Computed values

formula; system; functional; remark; ¹⁷O QCC (C_Q) [MHz]; ηQ
amorphous InGaZnO4 of low density (5.53 g/cm³); "O atom (bonded to 1 In, 1 Ga and 2 Zn; 2.61 Å from the defect) at an O vacancy holding one H (charge -1; as H on metal; the missing O was bonded to 3 In and 1 Zn; nearest metals In at 1.7 Å, Zn at 2.0 Å, In at 2.5 Å, In at 2.7 Å and In at 2.8 Å)"; DFT (r2SCAN); "such values missed their lab check; a learned potential made the glass; it may ionize in a larger cell; metals trap two of the electrons, and in HSE06 such forms are almost never as stable as charge +1"; -3.06; 0.39